Ru(0001), with a full layer of H in fcc hollows, C atom (in C6H16N, which has no bond to the surface; bonded to 2 H, N and C; one of 3 alike) of reacted NEt3 (turned into C6H16N (with H from the slab, with no bond to the surface)), coverage 0.99 per nm² | RPBE ΔSCF on r2SCAN+rVV10 geometries (remark: its lab check passed, but had no case like this; other products may be lower; the hole is probably overscreened in this small cell; a charge-transfer final state, so the main line may lie higher) | binding energy of the C 1s photoemission line (zero at the Fermi level, calibrated using one measured line) 287.67 eV
a-SiO₂ slab with 4.1 surface OH per nm², Mo(C6H6)2 adsorbed on a full inhibitor layer of bis(dimethylamino)dimethylsilane (bound by SiMe2(NMe2)2 + H* → SiC4H12N* + C2H7N; 2.1 per nm²), less one molecule per cell,, slab cell with a surface area of 1.45 nm² | r2SCAN+rVV10 (remark: one patch of a glass that a learned potential made; the reference layer relaxed to a lower form; the slab has a lower form) | d(H_ads–O_surf), shortest 2.47 Å | height of the precursor's Mo relative to the undisturbed layer's topmost non-H atom 0.1 Å | net QTAIM (Bader) charge of the adsorbed species 0.02 e
monoclinic (P21/c) ZrO2 with Sb on 12.5% of the cation sites and compensating vacancies on 3.12% of the O sites, stress-free, one quasi-random Zr28Sb4O62 cell | DFT (PBEsol) (remark: not checked against measurements) | total energy relative to the ferroelectric orthorhombic phase (Pca21) -28.1 meV per formula unit
4H-SiC in P6₃mc, Ir_Si defect, 4H, hexagonal silicon site, +1 charge state, defect density 1e20 cm⁻³, electron-phonon scattering neglected, isotropic average | r2SCAN + T-matrix and Boltzmann transport (remark: this method missed its lab check on dopants that give free carriers; the defect's scattering is probably a little low) | 200 K lattice thermal conductivity 186 W/(m K) | 400 K lattice thermal conductivity 112 W/(m K) | 600 K lattice thermal conductivity 82.6 W/(m K)
hydroxylated monoclinic HfO2(001), with 7.6 bridging OH per nm², C atom (in C9H24HfN3; bonded to 3 H and C; one of 3 alike) of the adsorbed product of the step O-H* + Hf(NEtMe)4 → O-Hf(NEtMe)3* + HNEtMe, coverage 0.95 per nm² | HSE06 ΔSCF on r2SCAN+rVV10 geometries (remark: its lab check passed, but had no case like this; the product may have lower forms) | C 1s core-level binding energy (CLBE, from the surface's pre-adsorption vacuum level, aligned to one measured peak) 289.75 eV
(0001) surface of β-Si₃N₄ covered with 6.0 F/nm² and 6.0 NH/nm², ligand transfer F* + SiCl4 → Cl* + SiFCl3, which hands Cl to a top Si atom (originally bonded to 3 N and 1 F), A = 1.50 nm² per surface cell | ωB97M-V//r2SCAN+rVV10 with a CCSD(T) cluster correction (remark: r2SCAN+rVV10 missed its lab check on barriers) | reaction barrier with respect to the adsorbed reactant 2.55 eV | energy of the TS referenced to the separated reactants 2.15 eV | reverse barrier height referenced to the adsorbed products 2.50 eV | largest cumulative energy rise from any state to a later one on the reaction and desorption pathway 2.55 eV
perovskite phase of SrSnO₃, (110) film, 0% epitaxial strain, P-1 phase, pseudocubic a ≤ b, monodomain, at constant strain and T = 0 K | DFT (PBEsol) (remark: not checked against measurements; functionals give different space groups) | smallest principal value of the zero-frequency dielectric tensor 15.8 | second-largest principal static dielectric constant 17.6 | maximum static dielectric eigenvalue ε_max 18.2
a-InGaZnO₄ model prepared by cooling at 270 K/ps, O atom (bonded to 1 In and 2 Ga; 3.52 Å from the defect) at an O vacancy holding one H (charge -1; as H on metal; the missing O was bonded to 2 In and 1 Ga; nearest metals Zn at 1.5 Å, In at 1.9 Å, Zn at 2.1 Å, Zn at 2.6 Å and Ga at 3.0 Å) | r2SCAN meta-GGA (remark: not checked against measurements; a learned potential made the glass; metals trap two of the electrons, and in HSE06 such forms are almost never as stable as charge +1; includes a lasting rearrangement of the glass; without the cell's charged background, about 0.2 eV higher per unit of positive charge; with the core hole its sign may differ) | initial-state O 1s core-level shift (CLS) from the mean O binding energy in the defect-free film -0.49 eV | initial-state contribution to the O 1s binding energy shift, referenced to the same atom with no defect present -0.11 eV
Si-I, Nᵢ–Cᵢ pair, charge 0, spin 1/2, about Cs symmetry, nucleus: Si with 4 Si at 2.32 to 2.36 Å, 3.36 Å from the atom with the most spin, mean of 2 alike | DD-PBE0 on HSE06 geometries (remark: the isotropic part lacks core polarization) | ²⁹Si a_iso -52.8 MHz | anisotropic part b of the silicon-29 hyperfine interaction (where A∥ = a + 2b) -5.14 MHz
reaction Ir(cod)Cp(g) + 35/2 H2(g) → Ir(s) + 13 CH4(g), cod: 1,5-cyclooctadiene | CCSD(T) with measured sublimation enthalpies | reaction enthalpy ΔH at T = 298 K -12.25 eV
initially bare anatase TiO2(101), after replacing 0.9 O per nm² by S, 1.16 nm² cell | HSE06//r2SCAN+rVV10 | E_VBM − E_vac for the upper half of the slab -7.32 eV | E_LUMO − E_vac for the upper half of the slab -4.76 eV
Lu-doped antipolar orthorhombic Pbca HfO₂ with 18.8% Lu on the cation sites and 4.69% charge-compensating O vacancies on the O sites, relaxed lattice parameters and positions (zero stress), one Hf₂₆Lu₆O₆₁ SQS, no configurational averaging | r2SCAN meta-GGA (remark: not checked against measurements) | shortest lattice parameter of the pseudocubic cell 5.072 Å | middle pseudocubic lattice parameter 5.120 Å | long-axis lattice parameter of the pseudocubic cell 5.204 Å
α-Al₂O₃(0001), hydroxylated, 15.3 bridging OH groups/nm², reaction O-H* + Ir(acac)3 → O-Ir(acac)2* + Hacac (first ligand exchange), lateral cell area of 1.37 nm² | RPBE//r2SCAN+rVV10 (remark: not checked against measurements; a structure isn't fully relaxed) | energy of adsorption before reaction, with negative values for bound states 2.15 eV | reaction energy after desorption of the gaseous product, relative to the separated reactants 3.04 eV | energy of reaction from isolated reactants to isolated products, at the best site identified 2.50 eV | pre-desorption reaction energy, from separated reactants to adsorbed products 3.41 eV
amorphous In-Ga-Zn oxide (In:Ga:Zn = 2:2:1), Ga atom (bonded to 5 O at 1.90 to 2.02 Å), defect-free, quenched sample 3 | r2SCAN with semicore states (remark: such values missed their lab check; a learned potential made the glass) | ⁷¹Ga NMR quadrupolar coupling parameter C_Q 10.7 MHz
abstraction reaction PtF₆ + H → PtF₅ + HF in the gas phase | CCSD(T)//ωB97X-D3(BJ) (remark: the same calculation in ωB97M-V missed its lab check on transition metals' reaction enthalpies; strong spin-orbit coupling is left out) | Δ_rH(298 K) -388.8 kJ mol⁻¹
Nb₅N₆ in P6₃/mcm | rev-vdW-DF2 (remark: not checked against measurements) | G_f at 200 °C vs. solid Nb and N₂ gas at 1 bar (harmonic) -1.002 eV/atom | G_f at 300 °C vs. solid Nb and N₂ gas at 1 bar (harmonic) -0.948 eV/atom | G_f at 400 °C vs. solid Nb and N₂ gas at 1 bar (harmonic) -0.896 eV/atom